Calculated properties

Compound & Space group & Method & Mean distance from the Ag site to its 12 nearest neighbours [Å] \\
\hline
Ag3Zn3SnGe & Pm & GGA-PBEsol & 2.906 \\
Co₃Ni₄Ag & P2/m & GGA-PBE & 2.580 \\